Calculated properties

With PET-MAD-S 1.6 (machine-learned potential), we obtain for the barium zirconium antimonide BaZrSb6 in No. 12 a volume of 32 Å³/atom.